Simulation summary

TM run on Hg2Mg2S3Te [Cm] (remark: doubtful: it includes the strain energy of another functional's geometry) finished: formation energy = -0.7 eV/atom
HSE06 run on Be2Zn3S3Te2 [R3m], +1.8% shear strain between [0001] and [1-100] finished: calculated smallest direct gap = 1.495 eV, hole mass (harmonic mean over directions) = 0.310 m_e, energy relative to the unstrained cell = 0.610 meV/atom, shear stress = 0.516 GPa
PET-OMAD-S (machine-learned potential) run on La4FeCuCo2Ge8 [Cm, no. 8], -4.5% biaxial strain parallel to (001) finished: energy relative to the unstrained cell = 32.12 meV/atom, mean in-plane stress, positive in tension = -6.303 GPa
LDA run on MgPbSSe [R3m, no. 160], +2.4% [0001] uniaxial strain finished: energy relative to the unstrained cell = 3.138 meV/atom, uniaxial stress, positive in tension = 1.915 GPa